First-principles data

At the GGA-PBEsol level, N substituting for O (site 2 of 2) in Y3VO6 [R-3] (1 in 24) shows a density of states within about 0.4 eV of the Fermi level of 0.317 states/eV per atom, a spin polarisation near the Fermi level of 99.91 %, a net spin moment of the cell of 7 μB and a largest spin moment on one atom of 1.635 μB.
According to r2SCAN+rVV10, the neutral tellurium self-interstitial (Te_{i}) in ZrPtSe2Te2 [P-3m1] (24-atom cell) has a density of states within about 0.4 eV of the Fermi level of 0.363 states/eV per atom.
According to HSE, hydrogen substituting for oxygen (H_{O}) (site 2 of 4) in SrCaRu2O6 [Amm2] (1 in 18) has a density of states within about 0.4 eV of the Fermi level of 0.277 states/eV per atom.
At the SevenNet-0 (machine-learned potential) level, Y3NiGa3Sn2 [P-62m] shows a volume of 22 Å³/atom.
According to r²SCAN, the (11-20) surface of Co2Pd2Ni3 [R3m] (5.1 Å film) has a surface energy of 1.9 J/m2.
According to HSE, silver substituting for cadmium (Ag_{Cd}) in CdZn4SeTe4 [Cm] (1 in 5) has a calculated widest gap near the Fermi level of 1.916 eV and a calculated gap between filled and empty levels of 0.000 eV.
According to r2SCAN+D3(BJ)-ATM, Hf3Sn2Se5Te5 [P1] has a density of states within about 0.4 eV of the Fermi level of 0.165 states/eV per atom.
According to r²SCAN, Y6In5Ga [C2/m] has a density of states within about 0.4 eV of the Fermi level of 0.525 states/eV per atom.
At the optB86b-vdW level, antimony substituting for niobium (Sb_{Nb}) in A15 Nb3Si (1 in 24) shows a density of states within about 0.4 eV of the Fermi level of 0.846 states/eV per atom.
At the rMS-RPBEl level, HfZr2N3 [P21/m] shows a volume of 12 Å³/atom.
At the r²SCAN level, nickel substituting for palladium (Ni_{Pd}) (4-fold site) in La2Pd3CuAl4 [P-4m2] (1 in 12) shows a density of states within about 0.4 eV of the Fermi level of 0.678 states/eV per atom.
According to HSE, bromine substituting for sulfur (Br_{S}) in ordered Mg0.5Zn0.5S [P-4m2] (under +1.5% of biaxial strain in the (001) plane, 1 in 16) (remark: doubtful: the k-mesh, or the interpolation on it, may be too coarse) has a calculated widest gap near the Fermi level of 3.603 eV.
According to r²SCAN, the (100) surface of Sc5SiS5 [C2/m] (11.0 Å film) has a mean distance to the nearest neighbour of 2.536 Å, a distance between the film's outermost nuclei of 9.604 Å and a shortest distance between two atoms of 2.454 Å.
According to r2SCAN+rVV10, a two-dimensional crystal of α-tin(II) selenide [Pnma] (3 layers) has a mean distance to the nearest neighbour of 2.735 Å, a height between the outermost atoms of 14.52 Å and a mean spacing of the layers of 5.777 Å.
According to vdW-DF-cx, Mn2FeAl [Fm-3m] (remark: not the ground state) has a density of states within about 0.4 eV of the Fermi level of 1.104 states/eV per atom, a spin polarisation near the Fermi level of 28.13 % and a largest spin moment on one atom of 2.545 μB.
According to WC, HfScNbB6 [P-6m2] has a density of states within about 0.4 eV of the Fermi level of 0.116 states/eV per atom.